Calculated properties

- a free-standing (-111) film of 6 cation layers cut from monoclinic (P21/c) ZrO2, 2×1 cell, bare: r2SCAN+rVV10 (remark: this method missed its lab check) change from the bulk in the spacing between cation layers 1 and 2 (counted from the surface, mean of both faces) 0.5 %, change from the bulk in the spacing between cation layers 2 and 3 (counted from the surface, mean of both faces) 0.2 %, change from the bulk in the spacing between cation layers 3 and 4 (counted from the surface, mean of both faces) 0.2 %
- free-standing (100) slab of polar orthorhombic (Pca21) HfO₂ with 6 cation layers, polar axis c, with 1 × (O added as a peroxide) on each face per 25 Å² cell: r2SCAN+rVV10 (remark: not checked against measurements) change from the bulk in the spacing between cation layers 1 and 2 (counted from the surface, mean of both faces) 0.4 %, change from the bulk in the spacing between cation layers 2 and 3 (counted from the surface, mean of both faces) 0.7 %, change from the bulk in the spacing between cation layers 3 and 4 (counted from the surface, mean of both faces) 0.4 %
- a free-standing (110) film of 8 cation layers cut from monoclinic (P21/c) Hf0.5Zr0.5O2, Hf and Zr in alternate planes, at +3% biaxial strain, bare: r2SCAN+rVV10 (remark: this method missed its lab check) change from the bulk in the spacing between cation layers 1 and 2 (counted from the surface, mean of both faces) -19.0 %, change from the bulk in the spacing between cation layers 2 and 3 (counted from the surface, mean of both faces) 8.5 %, change from the bulk in the spacing between cation layers 3 and 4 (counted from the surface, mean of both faces) -6.5 %, change from the bulk in the spacing between cation layers 4 and 5 (counted from the surface, mean of both faces) 3.7 %